{"compound": "C8H34Co4N4O18P6", "space_group": "P-1, No. 2", "method": "r2SCAN+rVV10 shifted to the HSE06 gap", "refractive index n at 49° from [100] (λ = 589 nm)": 1.55, "refractive index at 589 nm at 33° to the c axis": 1.55, "index of refraction at 589 nm along a principal axis tilted 31° from b": 1.56}
{"compound": "Hg3(SeO4)(TeO3)2", "space_group": "P21, No. 4", "method": "r2SCAN+rVV10 shifted to the HSE06 gap", "refractive index n for 589 nm light polarised nearly normal to the b–c plane": 2.11, "RI at 589 nm (along b)": 2.22, "refractive index at 589 nm at 6° to the c axis": 2.24}
{"compound": "K3ScTa2O8", "space_group": "P-3m1, No. 164", "method": "r2SCAN shifted to the HSE06 gap", "no(589 nm)": 1.78, "refractive index nc at 589 nm": 1.84}
{"compound": "Ho2Te4O11", "space_group": "C2/c", "method": "r2SCAN shifted to the HSE06 gap", "refractive index at 589 nm at 46° to the c axis": 2.00, "RI at 589 nm (along b)": 2.15, "refractive index n at 30° from [100] (λ = 589 nm)": 2.27}
{"compound": "K2SnSeS", "space_group": "P21/m, No. 11", "method": "r2SCAN+rVV10 shifted to the HSE06 gap", "refractive index n for 589 nm light polarised nearly normal to the b–c plane": 2.23, "RI at 589 nm (along b)": 2.53, "refractive index at 589 nm at 6° to the c axis": 2.53}
{"compound": "Fr2Rb2CdSb2", "space_group": "R-3m, No. 166", "method": "r2SCAN+rVV10 shifted to the HSE06 gap", "no(589 nm)": 2.63, "refractive index nc at 589 nm": 4.12}
{"compound": "MgPtF6", "space_group": "C2/m, No. 12", "method": "r2SCAN+rVV10 shifted to the HSE06 gap", "RI at 589 nm (along b)": 1.61, "refractive index n at 37° from [100] (λ = 589 nm)": 1.63, "refractive index at 589 nm at 50° to the c axis": 1.72}
{"compound": "CuTi(PO4)2", "space_group": "P21/m, No. 11", "method": "r2SCAN shifted to the HSE06 gap", "index of refraction for a-polarized light (589 nm)": 1.81, "refractive index at 589 nm at 18° to the c axis": 1.87, "index of refraction at 589 nm along a principal axis tilted 18° from b": 1.88}
{"compound": "AgCuI2", "space_group": "Pmn21, No. 31", "method": "r2SCAN+rVV10 shifted to the HSE06 gap", "index of refraction for a-polarized light (589 nm)": 2.33, "RI at 589 nm (along b)": 2.39, "refractive index nc at 589 nm": 2.36}
{"compound": "YAg2F6", "space_group": "C2/m, No. 12", "method": "r2SCAN shifted to the HSE06 gap", "refractive index n at 12° from [100] (λ = 589 nm)": 0.60, "RI at 589 nm (along b)": 1.54, "refractive index at 589 nm at 23° to the c axis": 1.72}
{"compound": "Ho4GaSbS9", "space_group": "Aea2, No. 41", "method": "r2SCAN shifted to the HSE06 gap", "index of refraction for a-polarized light (589 nm)": 2.92, "RI at 589 nm (along b)": 2.85, "refractive index nc at 589 nm": 2.76}
{"compound": "NiCr3(SO4)6", "space_group": "R3, No. 146", "method": "r2SCAN+U shifted to the HSE06 gap", "no(589 nm)": 1.46, "refractive index nc at 589 nm": 1.21}
{"compound": "Fr3Ag3As2", "space_group": "R-3m", "method": "r2SCAN+rVV10 shifted to the HSE06 gap", "no(589 nm)": 3.31, "refractive index nc at 589 nm": 3.21}
{"compound": "CuMgSi2O6", "space_group": "C2/c, No. 15", "method": "r2SCAN shifted to the HSE06 gap", "refractive index n at 36° from [100] (λ = 589 nm)": 1.67, "RI at 589 nm (along b)": 1.69, "refractive index at 589 nm at 51° to the c axis": 1.74}
{"compound": "C16H26N2O7", "space_group": "P1, No. 1", "method": "r2SCAN+rVV10 shifted to the HSE06 gap", "index of refraction at 589 nm along a principal axis tilted 30° from b": 1.56, "refractive index n at 55° from [100] (λ = 589 nm)": 1.68, "refractive index n at 41° from [100] (λ = 589 nm)": 1.69}
{"compound": "Na2CuAsS4", "space_group": "I-4", "method": "r2SCAN shifted to the HSE06 gap", "no(589 nm)": 2.70, "refractive index nc at 589 nm": 2.60}